Calculated properties

DFT (PBEsol) predicts that diffusion of the pair of substitutional Mg and a vacancy on Si sites along the (011) twin boundary in C54 TiSi2 (with a the shortest axis and c the longest) (remark: not checked against measurements) has a segregation energy from the same defect in bulk TiSi2 (negative if bound) of -0.86 eV.
DFT (PBEsol) predicts that diffusion of the pair of substitutional C and a vacancy on Si sites along the coincidence interface of C54 TiSi2(001) with Si-terminated 3C-SiC(111) (matched at 3:7 surface cells, rotated by 10.7°, SiC strained by 1.6% and 1%, with a the shortest axis and c the longest) (remark: the same calculation in r2SCAN missed its lab check; an idealized interface) has a segregation energy from the same defect in bulk TiSi2 (negative if bound) of -2.85 eV.
rev-vdW-DF2 predicts that diffusion of the interstitial N along the coincidence interface of C54 TiSi2(001) with two sheets of graphene (matched at 1:4 surface cells, rotated by 0.1°, graphene strained by -2.8% and -3.4%, with a the shortest axis and c the longest) (remark: the same calculation in r2SCAN missed its lab check; an idealized interface) has a segregation energy from the same defect in bulk TiSi2 (negative if bound) of -1.70 eV.